## BeZn2S3 (P3m1), (11-20) surface, 5.5 Å film
LDA results
ionization energy: 6.42 eV

## MoSeTe (P-3m1), sheet, 4 layers
r²SCAN+D3(BJ) results
ionization energy: 5.10 eV

## AgO4I (I-42m), (110) surface, 11.1 Å film
PBE results
ionization energy: 6.86 eV

## Ta2O5 (Cmmm), (010) surface, 19.5 Å film
r²SCAN+D3(BJ)-ATM results
ionization energy: 5.89 eV